Calculated properties

According to DFT-r2SCAN, Ba8RhAu2Ga (Cmmm) has a n(Ga 4s) per atom summed over filled states of 1.8, a centroid of the occupied Ga 4s PDOS (E$_{F}$ = 0) of -5.59 eV, a n(Ga 4p) per atom summed over filled states of 3.2 and a centroid of the occupied Ga 4p PDOS (E$_{F}$ = 0) of -0.80 eV.
At the DFT-r2SCAN level, Zr3Pd4In2 (P-3m1) shows a n(Zr 4d) per atom summed over filled states of 3.0, a centroid of the occupied Zr 4d PDOS (E$_{F}$ = 0) of -2.39 eV, a n(Pd 4d) per atom summed over filled states of 9.2, a centroid of the occupied Pd 4d PDOS (E$_{F}$ = 0) of -3.57 eV, a n(In 5s) per atom summed over filled states of 1.1 and a centroid of the occupied In 5s PDOS (E$_{F}$ = 0) of -6.33 eV.
According to r2SCAN+U, triclinic La$_{4}$Co$_{3}$RuO$_{12}$ (P-1, No. 2) has a n(La 5d) per atom summed over filled states of 1.1, a centroid of the occupied La 5d PDOS (E$_{VBM}$ = 0) of -3.37 eV, a n(La 4f) per atom summed over filled states of 0.2, a centroid of the occupied La 4f PDOS (E$_{VBM}$ = 0) of -2.36 eV, a n(Co 3d) per atom summed over filled states of 7.1 and a centroid of the occupied Co 3d PDOS (E$_{VBM}$ = 0) of -2.75 eV.
According to DFT-r2SCAN, tetragonal Ti$_{5}$Ir$_{4}$Pt (P4/mmm, No. 123) has a n(Ti 3d) per atom summed over filled states of 2.8, a centroid of the occupied Ti 3d PDOS (E$_{F}$ = 0) of -2.67 eV, a n(Ir 5d) per atom summed over filled states of 8.0, a centroid of the occupied Ir 5d PDOS (E$_{F}$ = 0) of -3.62 eV, a n(Pt 5d) per atom summed over filled states of 8.9 and a centroid of the occupied Pt 5d PDOS (E$_{F}$ = 0) of -4.16 eV.
At the DFT-r2SCAN level, Ca2FeGe2 (C2/m) shows a n(Fe 3d) per atom summed over filled states of 6.7, a centroid of the occupied Fe 3d PDOS (E$_{F}$ = 0) of -2.74 eV, a n(Ge 4s) per atom summed over filled states of 1.6, a centroid of the occupied Ge 4s PDOS (E$_{F}$ = 0) of -8.39 eV, a n(Ge 4p) per atom summed over filled states of 3.7 and a centroid of the occupied Ge 4p PDOS (E$_{F}$ = 0) of -2.18 eV.
At the DFT-r2SCAN level, triclinic KHTeO$_{3}$ (P-1, No. 2) shows a n(K 3p) per atom summed over filled states of 6.0, a centroid of the occupied K 3p PDOS (E$_{VBM}$ = 0) of -11.80 eV, a n(H 1s) per atom summed over filled states of 0.3, a centroid of the occupied H 1s PDOS (E$_{VBM}$ = 0) of -6.20 eV, a n(Te 5s) per atom summed over filled states of 1.3 and a centroid of the occupied Te 5s PDOS (E$_{VBM}$ = 0) of -8.18 eV.
At the DFT-r2SCAN level, monoclinic Y$_{2}$Al$_{3}$Ge$_{2}$ (C2/m, No. 12) shows a n(Y 4d) per atom summed over filled states of 2.3, a centroid of the occupied Y 4d PDOS (E$_{F}$ = 0) of -2.40 eV, a n(Al 3p) per atom summed over filled states of 2.0, a centroid of the occupied Al 3p PDOS (E$_{F}$ = 0) of -3.65 eV, a n(Ge 4s) per atom summed over filled states of 1.3 and a centroid of the occupied Ge 4s PDOS (E$_{F}$ = 0) of -9.07 eV.
At the r2SCAN+rVV10 level, monoclinic Sn$_{2}$SiS$_{4}$ (Cm, No. 8) shows a n(Sn 5s) per atom summed over filled states of 1.9, a centroid of the occupied Sn 5s PDOS (E$_{VBM}$ = 0) of -5.67 eV, a n(Sn 5p) per atom summed over filled states of 1.6, a n(Si 3p) per atom summed over filled states of 2.2, a n(S 3p) per atom summed over filled states of 4.6 and a centroid of the occupied S 3p PDOS (E$_{VBM}$ = 0) of -3.12 eV.
According to DFT-r2SCAN, hexagonal RhNb$_{3}$S$_{6}$ (P6$_{3}$22, No. 182) has a n(Rh 4d) per atom summed over filled states of 7.9, a centroid of the occupied Rh 4d PDOS (E$_{F}$ = 0) of -3.36 eV, a n(Nb 4d) per atom summed over filled states of 4.2, a n(S 3p) per atom summed over filled states of 4.4 and a centroid of the occupied S 3p PDOS (E$_{F}$ = 0) of -4.47 eV.
At the DFT-r2SCAN level, CaPtCu (Imma) shows a n(Pt 5d) per atom summed over filled states of 9.3, a centroid of the occupied Pt 5d PDOS (E$_{F}$ = 0) of -3.36 eV, a n(Cu 3d) per atom summed over filled states of 9.8 and a centroid of the occupied Cu 3d PDOS (E$_{F}$ = 0) of -3.00 eV.
At the DFT-r2SCAN level, orthorhombic Y$_{2}$Zn$_{3}$Sn (Pmm2, No. 25) shows a n(Sn 5p) per atom summed over filled states of 3.4 and a centroid of the occupied Sn 5p PDOS (E$_{F}$ = 0) of -2.82 eV.
According to DFT-r2SCAN, tetragonal CaMg$_{30}$HfO$_{32}$ (P4/mmm, No. 123) has a n(Hf 5d) per atom summed over filled states of 2.7, a centroid of the occupied Hf 5d PDOS (E$_{F}$ = 0) of -4.97 eV, a n(O 2p) per atom summed over filled states of 5.5 and a centroid of the occupied O 2p PDOS (E$_{F}$ = 0) of -7.81 eV.
At the DFT-r2SCAN level, trigonal Hg$_{3}$ZrS$_{2}$F$_{6}$ (P-3m1, No. 164) shows a n(Hg 5d) per atom summed over filled states of 9.9, a centroid of the occupied Hg 5d PDOS (E$_{VBM}$ = 0) of -4.59 eV, a n(Zr 4d) per atom summed over filled states of 1.5, a centroid of the occupied Zr 4d PDOS (E$_{VBM}$ = 0) of -3.29 eV, a n(S 3p) per atom summed over filled states of 4.7 and a centroid of the occupied S 3p PDOS (E$_{VBM}$ = 0) of -1.37 eV.
According to DFT-r2SCAN, TcAuAl2 (P4/mmm) has a n(Tc 4d) per atom summed over filled states of 6.6, a centroid of the occupied Tc 4d PDOS (E$_{F}$ = 0) of -2.16 eV, a n(Au 5d) per atom summed over filled states of 9.5, a centroid of the occupied Au 5d PDOS (E$_{F}$ = 0) of -6.45 eV, a n(Al 3p) per atom summed over filled states of 2.2 and a centroid of the occupied Al 3p PDOS (E$_{F}$ = 0) of -4.66 eV.
At the DFT-r2SCAN level, trigonal RbTlIrF$_{6}$ (P-31c, No. 163) shows a n(Rb 4p) per atom summed over filled states of 6.0, a centroid of the occupied Rb 4p PDOS (E$_{VBM}$ = 0) of -9.44 eV, a n(Tl 6s) per atom summed over filled states of 1.9, a centroid of the occupied Tl 6s PDOS (E$_{VBM}$ = 0) of -3.49 eV, a n(Tl 6p) per atom summed over filled states of 0.4 and a centroid of the occupied Tl 6p PDOS (E$_{VBM}$ = 0) of -4.74 eV.
According to DFT-r2SCAN, tetragonal Sc$_{3}$Co$_{2}$Ni (P4/mmm, No. 123) has a n(Sc 3d) per atom summed over filled states of 2.0, a centroid of the occupied Sc 3d PDOS (E$_{F}$ = 0) of -1.89 eV, a n(Co 3d) per atom summed over filled states of 7.9, a centroid of the occupied Co 3d PDOS (E$_{F}$ = 0) of -1.79 eV, a n(Ni 3d) per atom summed over filled states of 8.9 and a centroid of the occupied Ni 3d PDOS (E$_{F}$ = 0) of -2.04 eV.
According to DFT-r2SCAN, orthorhombic SrMgPt (Pnma, No. 62) has a n(Pt 5d) per atom summed over filled states of 9.6 and a centroid of the occupied Pt 5d PDOS (E$_{F}$ = 0) of -2.99 eV.
At the DFT-r2SCAN level, monoclinic Ti$_{2}$V$_{2}$Ga (C2/m, No. 12) shows a n(Ga 4p) per atom summed over filled states of 2.7 and a centroid of the occupied Ga 4p PDOS (E$_{F}$ = 0) of -2.89 eV.
At the DFT-r2SCAN level, Ti7Rh (Immm) shows a n(Ti 3d) per atom summed over filled states of 2.9, a centroid of the occupied Ti 3d PDOS (E$_{F}$ = 0) of -1.33 eV, a n(Rh 4d) per atom summed over filled states of 8.3 and a centroid of the occupied Rh 4d PDOS (E$_{F}$ = 0) of -3.53 eV.
At the DFT-r2SCAN level, tetragonal MgIr$_{4}$ZnGa$_{2}$ (P4/mmm, No. 123) shows a n(Ga 4p) per atom summed over filled states of 2.5 and a centroid of the occupied Ga 4p PDOS (E$_{F}$ = 0) of -4.40 eV.
At the DFT-r2SCAN level, monoclinic Hf$_{2}$Ga$_{2}$Al$_{3}$ (C2/m, No. 12) shows a n(Hf 5d) per atom summed over filled states of 3.3, a centroid of the occupied Hf 5d PDOS (E$_{F}$ = 0) of -2.35 eV, a n(Ga 4s) per atom summed over filled states of 1.0, a centroid of the occupied Ga 4s PDOS (E$_{F}$ = 0) of -7.43 eV, a n(Ga 4p) per atom summed over filled states of 2.4 and a centroid of the occupied Ga 4p PDOS (E$_{F}$ = 0) of -3.63 eV.
At the DFT-r2SCAN level, K2InGaO4 (I-4) shows a n(K 3p) per atom summed over filled states of 5.9, a centroid of the occupied K 3p PDOS (E$_{VBM}$ = 0) of -11.82 eV, a n(In 5s) per atom summed over filled states of 0.6, a centroid of the occupied In 5s PDOS (E$_{VBM}$ = 0) of -4.24 eV, a n(In 5p) per atom summed over filled states of 0.8 and a centroid of the occupied In 5p PDOS (E$_{VBM}$ = 0) of -2.15 eV.
According to r2SCAN+rVV10, triclinic C$_{14}$H$_{17}$N$_{5}$OS$_{2}$Zn (P-1, No. 2) has a n(Zn 3d) per atom summed over filled states of 9.9, a centroid of the occupied Zn 3d PDOS (E$_{VBM}$ = 0) of -4.98 eV, a n(C 2p) per atom summed over filled states of 2.7, a centroid of the occupied C 2p PDOS (E$_{VBM}$ = 0) of -5.22 eV, a n(O 2p) per atom summed over filled states of 4.5 and a centroid of the occupied O 2p PDOS (E$_{VBM}$ = 0) of -3.61 eV.
According to DFT-r2SCAN, orthorhombic Ti$_{5}$MnFe$_{6}$ (Immm, No. 71) has a n(Ti 3d) per atom summed over filled states of 3.0, a centroid of the occupied Ti 3d PDOS (E$_{F}$ = 0) of -1.93 eV, a n(Mn 3d) per atom summed over filled states of 5.7, a centroid of the occupied Mn 3d PDOS (E$_{F}$ = 0) of -2.17 eV, a n(Fe 3d) per atom summed over filled states of 6.9 and a centroid of the occupied Fe 3d PDOS (E$_{F}$ = 0) of -2.13 eV.